Calculated properties

tetragonal NaBaAs (P4/nmm)
functional: r2SCAN
ΔHf: -1.05 eV/atom

rhombohedral LaIr3 (R-3m), NM calculation
functional: PBE
crystal density: 15.79 g/cm³
cohesive energy per atom: 7.08 eV/atom
D(EF): 0.93 per eV per atom

cubic boron monoarsenide (F-43m)
functional: the RPA on formation and cohesion (on PBEsol's orbitals)
remark: from grey As
RPA formation energy: -0.16 eV/atom

monoclinic tantalum diarsenide (C2/m)
functional: PBE
K0: 133 GPa

Rb2Ag2SiTe4 (Ibam)
functional: r2SCAN+rVV10
static dielectric constant ε0: 10.0

orthorhombic vanadium trifluoride (Cmcm)
functional: r2SCAN+U
total magnetic moment per atom: 0.50 μB per atom

cubic Sr2CoMoO6 (Fm-3m)
functional: r2SCAN+U
total magnetic moment per atom: 0.00 μB per atom

cubic Na2MnAlH6 (Fm-3m)
functional: r2SCAN
crystal density: 2.22 g/cm³
energy relative to competing phases: 127 meV/atom
cohesive energy per atom: 2.39 eV/atom
D(EF): 0.24 per eV per atom

trigonal Sr4Cu2S3 (P-3m1)
functional: r2SCAN
volume: 25.9 Å3/atom

orthorhombic PtGaAl (Cmce)
functional: r2SCAN
ΔHf: -0.77 eV/atom

TlMnF4 (C2/c)
functional: r2SCAN+U
crystal density: 6.10 g/cm³
energy relative to competing phases: -35 meV/atom

RbKCoO3 (Ama2), element: Co
functional: PBEsol+U+V
average linear-response Hubbard U: 7.20 eV
linear-response inter-site V averaged over the ligands: 1.74 eV
d character of the VBM (PBEsol+U+V): 7 %

CuAuO2 (C2/m)
functional: PBE
crystal density: 8.74 g/cm³
energy relative to competing phases: -30 meV/atom
cohesive energy per atom: 3.55 eV/atom
D(EF): 0.62 per eV per atom

BaReO3Cl3 (P21)
functional: r2SCAN+rVV10
volume: 21.8 Å3/atom

K2NiCr9S16 (P-1)
functional: r2SCAN
remark: the magnetic order is undecided
lowest energy among non-FM spin configurations, referenced to FM: -13.1 meV per magnetic atom

CaPm4S4 (P3m1)
functional: r2SCAN+rVV10
ΔHf: -2.08 eV/atom

tetragonal Mo5GeB2H (I4/mcm)
functional: r2SCAN
ΔHf: -0.28 eV/atom

monoclinic LaMgBeH7 (Cm)
functional: r2SCANh
calculated electronic band gap: 4.16 eV

hexagonal BaInAl (P-6m2)
functional: r2SCAN
ΔHf: -0.44 eV/atom

NaReO4 (P-43m)
functional: PBE
ΔHf: -1.85 eV/atom
measured: NaReO4 (I41/a): formation enthalpy -1042 kJ/mol (298.15 K)

tetragonal BaMo3O3N2 (P-4m2), compare: mixture
functional: PBEsol
volume V from the PBE functional revised for solids (PBEsol): 12.21 Å3/atom
energy of formation ΔEf (GGA-PBEsol): -1.617 eV/atom
largest atomic magnetic moment calculated with the PBEsol functional: 0.00 μB

monoclinic Li3RuO4 (P2/c)
functional: r2SCAN
maximum magnetic moment on an individual atom: 1.44 μB
μ_0M_s: 0.00 T
lowest energy among non-FM spin configurations, referenced to FM: -28 meV per magnetic atom

rhombohedral CsYZn3Te5 (R3m)
functional: HSE06
calculated minimum direct band gap: 1.96 eV

Ca2MgSn (Fm-3m)
functional: r2SCAN
volume: 28.4 Å3/atom